orthorhombic Mg$_{6}$TaNbN$_{6}$ (No. 38); PBEsol; average nearest-neighbor distance around Nb (CN = 3): 1.927 Å
monoclinic TaNbWC$_{2}$ (No. 10); PBEsol; average nearest-neighbor distance around Nb (CN = 3): 2.163 Å; average nearest-neighbor distance around W (CN = 3): 2.117 Å
monoclinic Ta$_{2}$Nb$_{3}$WC$_{4}$ (No. 6); PBEsol; average nearest-neighbor distance around Nb (CN = 3): 2.165 Å; average nearest-neighbor distance around W (CN = 3): 2.117 Å